crystal & space group & theory & remark & energy of mixing from Sc5PBi4 and Sc5PAs4 in the Immm structure [meV/atom] \\
\hline
Sc5PBi2As2 & Imm2 & GAM & doubtful: it includes the strain energy of another functional's geometry & 55.04 \\